Simulation summary

Task: estimate the GGA-PBEsol result for CoNi₂Si₆ [C2/m] (remark: doubtful: it relaxed to a cell whose proportions differ from the given one's by over 8%).
Answer: average volume per atom 12.7 Å^3/atom

Q: What does PBEsol+SOC give for Cs₄NiO₄ [C2/m]?
A: The net magnetization is 0.22 Bohr magnetons per atom.

Q: What does B1WC give for Ca₄Y₇PbO₁₆ [C2/m] (far pair)?
A: The computed max. energy gap near EF is 2.880 eV and the computed energy of the lowest unoccupied state relative to the highest occupied state is 2.880 eV.

Q: What does HSE06 give for Ir incorporated on the Pt sublattice in PtPd₆Au [P4/mmm] (1 in 4) (remark: doubtful: it includes the strain energy of another functional's geometry)?
A: The substitution energy is 0.40 eV.

Q: What does LDA give for ZrNb₂MoN₄ [P3m1]?
A: The DOS near EF (about ±0.4 eV) is 0.373 states/eV per atom.

Q: What does PBEsol+SOC give for Nb₈Fe(001) surface [Fmmm] (6.8 Å film)?
A: The DOS near EF (about ±0.2 eV) is 1.241 states/eV per atom, the maximum spin magnetic moment on a single atom is 1.440 μ_B and the largest absolute orbital contribution to an atom's magnetic moment is 0.040 μ_B.

Q: What does r²SCAN give for BiF₂Cl(001) surface [Cmcm] (3.6 Å film)?
A: The computed minimum direct band gap is 3.919 eV.

Task: estimate the r²SCAN result for Ti substituting for Nb (site 2 of 2) in Nb3MnSe6 [P6322] (1 in 12).
Answer: DOS near EF (about ±0.4 eV) 0.374 states/eV per atom, M_tot per cell 16.08 μ_B and maximum spin magnetic moment on a single atom 4.322 μ_B